intermetallic AuAl8 (I4/mmm) by r2SCAN → theoretical electronic band gap 0.00 eV
Sr2AgPdNi4Au4 (C2) by BEEF-vdW (remark: doubtful: the average over energy may be far from the value at the Fermi level itself, and can even change the other way) → D(E) averaged from about 0.4 eV below to about 0.4 eV above E_F 0.943 states/eV per atom
Y4SiSe3 (I4/mmm), (100)-oriented surface, 11.4 Å slab by HSE06 (remark: doubtful) → work function φ 2.73 eV
intermetallic BaAl4 (I4/mmm), In_Al (5-fold site), -1.5% (001) epitaxial strain, dopant fraction 1/20 by PBEsol → D(E) averaged from about 0.4 eV below to about 0.4 eV above E_F 0.313 states/eV per atom
ordered MgSn0.5Si0.5P2 (I-4), (100)-oriented surface, 14.5 Å slab by PBEsol → theoretical electronic band gap 1.20 eV
HfGeO4 (C2/c), Ta_Hf, 1-in-4 replacement by HSE06 → theoretical widest band gap in the vicinity of the Fermi level 3.686 eV, theoretical E_LUMO − E_HOMO 2.137 eV, total magnetic moment per cell 1 Bohr magnetons, highest spin magnetic moment among all atomic sites 0.772 Bohr magnetons
CsRbAs3 (cesium rubidium arsenide) (Fmmm) by r2SCAN (remark: doubtful) → conduction-band effective mass 0.62 m_0
Pd6Au5Al (Immm), (001) surface, 12.4 Å film by HSE06 → theoretical electronic band gap 0.00 eV
SrNbO3 (strontium niobium oxide) (I4/mcm), O_i×, 30-atom simulation cell by optB88-vdW → D(E) averaged from about 0.4 eV below to about 0.4 eV above E_F 0.232 states/eV per atom
CsSnSbBr6 (P312) by PBEsol → Voigt–Reuss–Hill shear modulus 2.38 GPa, VRH Young's modulus 6.62 GPa, C11 17.14 GPa, C12 13.41 GPa, C13 8.07 GPa
InAl4P4Sb (R3m), neutral P vacancy (site 1 of 4), 40-atom cell by r2SCAN → mean radial displacement of the defect's first coordination shell (positive outward) -0.291 Å, maximum host-atom displacement 0.373 Å
ZrSe2Br2 (C2/m), neutral Se interstitial, 30-atom cell, from the pure elements by AM05 (remark: doubtful: it includes the strain energy of another functional's geometry) → E_form 0.99 eV
delafossite CuGaO2 (R-3m), Ru_Ga, 14.3% Ru doping by LDA+U → total magnetic moment per cell 1 Bohr magnetons, highest spin magnetic moment among all atomic sites 0.752 Bohr magnetons
NiAgF2 (R-3m) by HISS → theoretical electronic band gap 0.00 eV
SnSi2Ge3 (C2/m), (100) surface, 17.2 Å film, hydrogen-capped by HSE06 → theoretical smallest direct gap 1.112 eV
MgCdHgS3 (magnesium cadmium mercury sulfide) (Imm2), (010)-oriented surface, 10.3 Å slab by PBEsol → theoretical smallest direct gap 1.439 eV
MgAg2SiTe2S2 (C2) by PET-MAD-S 1.6+D3(BJ) (machine-learned potential) → polycrystalline transverse sound velocity 1.749 km s⁻¹, Debye temperature from elastic constants 199.7 K
IrIn2O6 (iridium indium oxide) (P4_2/mnm), (001)-oriented surface, 9.8 Å slab by r2SCAN+D3(BJ) (remark: doubtful: the gap is so narrow that the bands may be crossed or inverted) → theoretical electronic band gap 0.02 eV
Y2ZrP3 (yttrium zirconium phosphide) (I4/mmm), (100)-oriented surface, 5.8 Å slab by HSE06 → D(E) averaged from about 0.2 eV below to about 0.2 eV above E_F 0.370 states/eV per atom
Al2O3 (Cm) by HSE06 → lattice constant a 14.18 Å, unit-cell edge length b 8.732 Å, cell length c 11.23 Å
MgCo4Ge6 (magnesium cobalt germanide) (I-42m) by PBEsol → E_f -0.33 eV/atom
intermetallic Cr4Ni (Fmmm), (010)-oriented surface, 7.7 Å slab by HSE06 (remark: doubtful: it includes the strain energy of another functional's geometry) → surface energy σ 3.32 J/m2
WMo2O6 (tungsten molybdenum oxide) (P4_2/mnm), (100)-oriented surface, 7.4 Å slab by GAM → work function φ 6.02 eV
intermetallic Mg2Rh3In (Cmmm), Mg_Rh× (next to 4 In and 4 Mg), supercell size: 54 atoms, reference: pure elements by PBEsol (remark: doubtful) → E_form 0.30 eV